Computed values

Ba2BiAlO6 in P21/m by HSE06 -> calculated bandgap energy 2.4 eV
BiAsSe₃ in C2/m by the study of doping limits (r2SCAN+rVV10, against HSE06's band edges) -> p-type pinning level E_pin − E_VBM 0.14 eV
BeSiAs₂ in P4̄m2 by DD-RSH-CAM with spin-orbit coupling -> calculated bandgap energy 1.2 eV
SnIn₃Pd₂ in Pn3̄m by r²SCAN -> enthalpy of formation -0.5 eV/atom
GaCo₃Sc₂ in P3̄m1 by r²SCAN -> magnetic moment per atom 0.0 μ_B/atom
Ac2GaN3 in C2/c by r2SCAN+rVV10 -> V/N 17 A^3/atom
MgSiP₂ in Pna2₁ by HSE06 -> magnetic moment per atom 0.0 μ_B/atom
pyrite-type RhO₂ by r²SCAN -> volumetric mass density 7.89 g/cm³, energy relative to the most stable decomposition products 56 meV atom⁻¹, cohesive energy 4.61 eV/atom, total DOS at the Fermi energy 0.33 per eV per atom; vs expt.: RhO2 (P42/mnm): density = 7.2 g/cm³
SrFe2Ni3 in P6/mmm by r²SCAN -> shear elastic modulus 66 GPa, elastic modulus 166 GPa
BeSr₂Sb₂ in Ibam by r2SCAN+rVV10 -> magnetic moment per atom 0.0 μ_B/atom
NiBa₂Ge₂ in P1̄ by r²SCAN -> bulk elastic modulus 33 GPa
Mo₂WTa₂O₁₄ in Pmn2₁ by G0W0@r2SCAN -> quasi-particle gap from single-shot GW 3.27 eV
ZnLi₆O₄ in Cmcm by r²SCAN -> magnetic moment per atom 0.0 μ_B/atom
V₆Fe₅MgO₂₄ in P1 by r2SCAN+U -> enthalpy of formation -2.1 eV/atom
RhOs3Te8 in R-3, (02-21) surface by r²SCAN -> surface energy σ 1.1 J/m^2
Co₂NaSi₄ in R3̄m by r²SCAN -> bulk elastic modulus 65 GPa
PdW4S8 in P63mc by r²SCAN -> V/N 19 A^3/atom
Zn₂RhLu₃N in Fd3̄m by PBEsol -> volumetric mass density 11.17 g/cm³, energy relative to the most stable decomposition products 81 meV atom⁻¹, total DOS at the Fermi energy 0.63 per eV per atom
Hf₃Sc₅O₉N₃ in R3̄, ion: Bi3+ by r2SCAN with spin-orbit coupling, ΔSCF scaled to measurement -> Bi³⁺ ¹S_0 → ³P_1 absorption energy 2.47 eV
ZrTi3Ru4 in Im-3m by r²SCAN -> enthalpy of formation -0.8 eV/atom
V₂Ca₄O₉ in P2₁/c, (100) slab by r2SCAN+U -> surface energy σ 0.5 J/m^2
Cu₂C₃S₃ in P1̄ by r²SCAN -> bulk elastic modulus 62 GPa
K3Cr2V2F13 in I4/mmm by r²SCAN -> bulk elastic modulus 72 GPa
Zr2Fe3Pd in R-3m, (11-20) surface by r²SCAN -> surface energy σ 2.2 J/m^2